AlB2-type MnB2 (space group P6/mmm), Be_Mn defect, sublattice concentration 1/8 by DFT-PBEsol -> mean density of states in a window of roughly ±0.4 eV centred on EF 0.277 states/eV per atom, spin polarization near EF 5.19 %, cell spin magnetic moment 4.332 μ_B, maximum local spin moment 2.381 μ_B